Calculations on the (100) surface of MoRu<sub>6</sub>Al<sub>5</sub> (#71) (outermost layer MoRu<sub>6</sub>Al<sub>5</sub>, subsurface MoRu<sub>6</sub>Al<sub>5</sub>) with r2SCAN yield a tensile surface stress averaged over directions of 3.4 N/m.
With HSE06, we obtain for the (010) surface of nickel molybdate (NiMoO<sub>4</sub>) (#63) (outermost layer 2 O, subsurface Mo, from the bulk band edges) an ionization energy of 9.92 eV.
With r2SCAN, we obtain for the (10-11) surface of Ca<sub>5</sub>V<sub>3</sub>O<sub>12</sub>(O<sub>2</sub>) (#176) (outermost layer half a plane of O, subsurface half a plane of Ca, 3 O (out of 4 O) and CaVO) a work function of 5.31 eV.
With r2SCAN, we obtain for the (20-1) surface of Sc5SiO5 (C2/m) (ending in half a plane of Sc over Sc2O3) a work function of 2.54 eV.
Calculations on the (010) surface of C<sub>12</sub>H<sub>8</sub>Ca<sub>2</sub>O<sub>6</sub> (#14) (outermost layer H, subsurface HO<sub>2</sub>, from the bulk band edges) with HSE06 yield an electron affinity of 2.79 eV.
With r2SCAN, we obtain for a neutral vacant rhodium site (Va<sub>Rh</sub>) in Rh<sub>2</sub>Si (#62) (Rh-rich growth conditions, 4c site at fractional coordinates (0.03, 0.25, 0.2)) a defect formation energy of 1.45 eV.
With r2SCAN with HSE06 band edges, we obtain for a substitutional arsenic atom (As<sub>Ge</sub>) in 4H-germanium (4f (1/3, 2/3, z) with z = 0.16, growth limit where the defect's ΔH<sub>f</sub> is lowest) a formation energy with Fermi level in mid gap of 0.58 eV.
With r2SCAN with HSE06 band edges, we obtain for Zr on Ca's site in CaZr2TeO8 (Cmmm) (remark: further charges may be stable) a zero phonon line (hole capture at charge 0) of 2.11 eV, a relaxation energy (hole capture at charge 0) of 1.00 eV, a mean phonon energy (hole capture at charge 0) of 68 meV, a lower bound on the Huang Rhys factor (hole capture at charge 0) of 14.6, a classical barrier to nonradiative capture (hole capture at charge 0) of 0.31 eV and an emission peak if radiative (hole capture at charge 0) of 1.11 eV.
Calculations on N on S's site in LiTlS (P4/nmm) with r2SCAN+rVV10 with HSE06 band edges yield a unpaired electrons (charge +3) of 2, a unpaired electrons (charge +2) of 1, a unpaired electrons (charge +1) of 0.00, a unpaired electrons (charge 0) of 1 and a unpaired electrons (charge -1) of 0.00.
With RPA+ on HSE06's orbitals, we obtain for Ta migration by the vacancy mechanism in TiO2 (rutile, on Ti's site, paired with a vacancy of Ti, charge -3) (remark: this method missed its lab check) a migration barrier (along [0 0 1]) of 2.25 eV.
With r2SCAN, we obtain for a neutral vacant sulfur site (Va<sub>S</sub>) in MgZn<sub>3</sub>S<sub>4</sub> (#215) (S-rich) a unrelaxed formation energy of 4.64 eV and a change of net moment of 0.0 μB.
With r2SCAN with HSE06 band edges, we obtain for a boron-for-silicon substitution (B<sub>Si</sub>) in silver metasilicate (Ag<sub>2</sub>SiO<sub>3</sub>) (#19) a unpaired electrons (charge 0) of 1 and a unpaired electrons (charge -1) of 0.00.